Simulation summary

We ran r2SCAN+rVV10 on Hg(AsF6)Br [P1] and found that its Br quadrupolar coupling magnitude is 376 MHz and its highest nuclear quadrupole resonance frequency of bromine is 209 MHz.
When La3HfP5 (lanthanum hafnium phosphide) [P63/mcm] is calculated with DFT (r2SCAN), the Hf quadrupolar coupling magnitude is 895 MHz and the highest nuclear quadrupole resonance frequency of hafnium is 192 MHz.
When CsSrTiF6 (cesium strontium titanium fluoride) [Imma] is calculated with r2SCAN+U, the Sr quadrupolar coupling magnitude is 61.1 MHz, the highest nuclear quadrupole resonance frequency of strontium is 9.39 MHz, the electric field gradient (EFG) V_zz at titanium nuclei is -6.74 ×10²¹ V/m², the quadrupole asymmetry parameter for titanium is 0.76, the Ti quadrupolar coupling magnitude is 40.3 MHz and the highest nuclear quadrupole resonance frequency of titanium is 8.09 MHz.
We ran DFT (r2SCAN) on the Sc-Ni-Zn compound Sc2Ni3Zn2 [R-3m] and found that its Zn quadrupolar coupling magnitude is 14.7 MHz and its highest nuclear quadrupole resonance frequency of zinc is 4.41 MHz.
When NaCaBeCl5 (sodium calcium beryllium chloride) [C2/c] is calculated with r2SCAN+rVV10, the Ca quadrupolar coupling magnitude is 2.39 MHz, the highest nuclear quadrupole resonance frequency of calcium is 0.497 MHz, the electric field gradient (EFG) V_zz at beryllium nuclei is 0.032 ×10²¹ V/m², the quadrupole asymmetry parameter for beryllium is 0.07, the Be quadrupolar coupling magnitude is 0.041 MHz and the highest nuclear quadrupole resonance frequency of beryllium is 0.021 MHz.
When the Ca-Pd-Bi compound Ca2Pd3Bi2 [C2/m] is calculated with DFT (r2SCAN), the Bi quadrupolar coupling magnitude is 319 MHz and the highest nuclear quadrupole resonance frequency of bismuth is 50.1 MHz.
When CuVO3F [P-1] is calculated with r2SCAN+U, the V quadrupolar coupling magnitude is 5.66 MHz, the highest nuclear quadrupole resonance frequency of vanadium is 1.20 MHz, the electric field gradient (EFG) V_zz at fluorine nuclei is 8.65 ×10²¹ V/m² and the quadrupole asymmetry parameter for fluorine is 0.97.
We ran r2SCAN+rVV10 on Tl2SeS4 [C2/m] and found that its S quadrupolar coupling magnitude is 34.0 MHz and its highest nuclear quadrupole resonance frequency of sulfur is 18.8 MHz.